{"compound": "lanthanum chromium tin oxide La₁₇CrSn₆O₃₆", "space_group": "P1", "method": "HSE06", "calculated band-gap energy [eV]": 3.00}
{"compound": "potassium indium telluride KInTe₂", "space_group": "I4/mcm", "system": "no spin", "method": "r2SCAN+rVV10", "calculated band-gap energy [eV]": 1.30}
{"compound": "potassium gadolinium palladium oxide KGdPdO₃", "space_group": "C2/m", "method": "HSE06", "calculated band-gap energy [eV]": 2.38}
{"compound": "nickel platinum antimonide Ni₉Pt₂Sb", "space_group": "P3̄m1", "method": "r²SCAN", "calculated band-gap energy [eV]": 0.00}
{"compound": "potassium uranium oxide K₂UO₄", "space_group": "I4/mmm", "method": "HSE06", "calculated band-gap energy [eV]": 3.92}
{"compound": "strontium zirconium phosphide SrZrP₂", "space_group": "R3̄m", "method": "HSE06", "calculated band-gap energy [eV]": 0.00}
{"compound": "MgCdSi₂P₄", "space_group": "I4̄2m", "method": "HSE06", "calculated band-gap energy [eV]": 1.42}
{"compound": "WTe₃O₁₂", "space_group": "P1̄", "method": "r2SCAN+rVV10", "calculated band-gap energy [eV]": 2.56}